formula	system	theory	remark	harmonic O-H stretching frequency [cm^-1]	d_O-H [Å]	net Bader charge of H [e]
interstitial H in amorphous In-Ga-Zn oxide (In:Ga:Zn = 5:1:6)	charge -1, as a hydroxyl whose O is bonded to Zn at 2.03 Å, In at 2.16 Å, with the next O 2.09 Å from H	r2SCAN	a learned potential made the glass; this method's wavenumbers just missed their lab check	3660	0.968	0.55
H at an interstitial site in amorphous In-Ga oxide (In:Ga = 2:1 at. ratio)	charge +1, hydroxyl configuration, O coordinated to Ga at 1.86 Å and In at 2.16 Å, second-nearest O to H at 1.51 Å	r2SCAN	a learned potential made the glass; this method's wavenumbers just missed their lab check	2578	1.026	0.63
interstitial H in amorphous In-Ga-Zn oxide (In:Ga:Zn = 4:2:3)	charge +1, as a hydroxyl whose O is bonded to Ga at 1.88 Å, In at 2.12 Å, with the next O 1.63 Å from H	r2SCAN	a learned potential made the glass; this method's wavenumbers just missed their lab check	2780	1.012	0.62
H at an interstitial site in amorphous In-Ga-Zn oxide (In:Ga:Zn = 2:3:1 at. ratio)	charge +1, hydroxyl configuration, O coordinated to Ga at 1.85 Å and In at 2.21 Å, second-nearest O to H at 1.71 Å	r2SCAN	a learned potential made the glass; this method's wavenumbers just missed their lab check	3042	1.000	0.63
interstitial H in amorphous In-Ga oxide (In:Ga = 1:2)	charge -1, as a hydroxyl whose O is bonded to In at 2.17 Å, In at 2.23 Å, with the next O 1.75 Å from H	r2SCAN	a learned potential made the glass; this method's wavenumbers just missed their lab check	3239	0.991	0.62
interstitial H in amorphous Ga2O3	charge -1, as a hydroxyl whose O is bonded to Ga at 1.93 Å, Ga at 1.96 Å, with the next O 1.54 Å from H	r2SCAN	a learned potential made the glass; this method's wavenumbers just missed their lab check	3294	0.981	0.62
H at an interstitial site in amorphous In-Sn-Zn oxide (In:Sn:Zn = 1:1:1 at. ratio)	charge +1 (hydroxyl), O–Zn bond lengths 1.97 and 2.05 Å, O–In 2.30 Å, H to next O 1.59 Å	r2SCAN	a learned potential made the glass; this method's wavenumbers just missed their lab check	2964	1.001	0.61
interstitial H in amorphous Ga-Zn oxide (Ga:Zn = 2:1)	charge +1, as a hydroxyl whose O is bonded to Zn at 1.91 Å, Ga at 2.03 Å, with the next O 1.95 Å from H	r2SCAN	a learned potential made the glass; this method's wavenumbers just missed their lab check	3558	0.974	0.61
H at an interstitial site in amorphous In-Ga-Zn oxide (In:Ga:Zn = 10:1:1 at. ratio)	charge +1, hydroxyl O bonded to In at 2.07 and 2.26 Å, next O at 1.75 Å from H	r2SCAN	a learned potential made the glass; this method's wavenumbers just missed their lab check	3332	0.984	0.61
H at an interstitial site in amorphous In-Ga-Zn oxide (In:Ga:Zn = 2:2:1 at. ratio)	net charge +1, hydroxide with Ga–O = 2.02 Å, Zn–O = 2.07 Å, In–O = 2.48 Å, shortest noncovalent H···O distance 2.12 Å	r2SCAN	a learned potential made the glass; this method's wavenumbers just missed their lab check	3488	0.979	0.59
interstitial hydrogen in amorphous InGaZnO4	charge +1, hydroxyl O bonded to In at 2.12 and 2.13 Å, next O at 2.54 Å from H	r2SCAN	a learned potential made the glass; this method's wavenumbers just missed their lab check	3796	0.963	0.58
H at an interstitial site in amorphous In-Zn oxide (In:Zn = 1:1 at. ratio)	charge +1 (hydroxyl), O–Zn bond lengths 2.04 and 2.05 Å, O–In 2.24 Å, H to next O 2.49 Å	r2SCAN	a learned potential made the glass; this method's wavenumbers just missed their lab check	3652	0.970	0.58